DFT results

Within r2SCAN, Li₄Mn₅Ni₃O₁₆ in Cm is found to have a computed gap between filled and empty bands at the mesh's k-points, which can be wider than the band gap (0 if under 0.1 eV) of 0.00 eV.
Within PBE, La3Ni4Sn4 in Immm is found to have a computed gap between filled and empty bands at the mesh's k-points, which can be wider than the band gap (0 if under 0.1 eV) of 0.00 eV.
Within PBE+U, lithium manganese oxide in Imma is found to have a computed gap between filled and empty bands at the mesh's k-points, which can be wider than the band gap (0 if under 0.1 eV) of 0.47 eV.
Ga₂In₂Mn₂O₉ in Pbam was studied in r2SCAN, where its computed gap between filled and empty bands at the mesh's k-points, which can be wider than the band gap (0 if under 0.1 eV) equals 0.92 eV.
AgCrMnO₄ in Cmcm was studied in PBE+U, where its computed gap between filled and empty bands at the mesh's k-points, which can be wider than the band gap (0 if under 0.1 eV) equals 0.00 eV.
Within r2SCAN, CrMnO₆Sn in P4₂nm is found to have a computed gap between filled and empty bands at the mesh's k-points, which can be wider than the band gap (0 if under 0.1 eV) of 0.31 eV.
MnNa₅O₄ in Pmn2₁ was studied in r2SCAN, where its computed gap between filled and empty bands at the mesh's k-points, which can be wider than the band gap (0 if under 0.1 eV) equals 1.31 eV.
NiO₆Sr₂Te in I4/m was studied in PBE+U, where its computed gap between filled and empty bands at the mesh's k-points, which can be wider than the band gap (0 if under 0.1 eV) equals 2.00 eV.
CrLa₃O₈Sn in Cmcm was studied in PBE+U, where its computed gap between filled and empty bands at the mesh's k-points, which can be wider than the band gap (0 if under 0.1 eV) equals 0.85 eV.
Within r2SCAN, NiO₁₀Sr₄V₂ in I4/mmm is found to have a computed gap between filled and empty bands at the mesh's k-points, which can be wider than the band gap (0 if under 0.1 eV) of 0.00 eV.
CoGa₉Y in P6₃/mmc was studied in PBE, where its computed gap between filled and empty bands at the mesh's k-points, which can be wider than the band gap (0 if under 0.1 eV) equals 0.00 eV.